Crystal & Space group & System & Theory & Strong-absorption edge at α = 10 × 10⁴ cm⁻¹ [eV] & Reflectance (589 nm) [%] & n at 589 nm & Extinction coefficient at 589 nm & n at 193 nm & Extinction coefficient at 193 nm & experiment \\
\hline
silver gallium diselenide & P42/m & in the unit cell of AuGaSe2 & r2SCAN & 3.206 & 18.27 & 2.493 & 0.000 & 2.056 & 1.921 & unstrained AgGaSe2 (chalcopyrite, I-42d): refractive index = 2.8 \\